Calculated properties

wet-etch reaction in which liquid water breaks the Si-Si bond of silicon modeled as a Si(OH)3-SiH2SiH3 cluster, microsolvated by 3 additional waters, in pure water, associative channel; ωB97M-V/SMD//B3LYP-D4 (remark: this method missed its lab check); gas-phase electronic contribution to the activation free energy at 25 °C 40.6 kJ/mol; continuum solvation contribution to the Gibbs energy of activation at 25 °C -7.0 kJ/mol; zero-point energy contribution to the Gibbs free energy of activation at 25 °C 9.5 kJ/mol; thermal enthalpy term ΔH‡_therm of the Gibbs energy of activation at 25 °C -4.5 kJ/mol; ΔG‡ − ΔH‡ at 25 °C (entropic term, −TΔS‡) 51.6 kJ/mol